Crystal  System  Method  Remark  Result
N2O on an amorphous InGaZnO4 film surface with [OH] = 6.9 nm⁻²  adsorbed as the whole molecule, 0.86 per square nanometre  r²SCAN+rVV10  one small patch, and a learned potential made the glass; the surface is metastable, as it has a lower form  net Bader charge on the adsorbate -0.02 e; vacuum level shift on adsorption -0.14 eV
gas-phase dissociative ionization e⁻ + Nb(NtBu)(NEt2) → Nb(NtBu) + NEt2⁺ (rearranged) + 2 e⁻  -  B2GP-PLYP-D3(BJ)//ωB97X-D3(BJ)  not checked against measurements; a ground state's spin is unsure  thermochemical threshold energy at 0 K 8.52 eV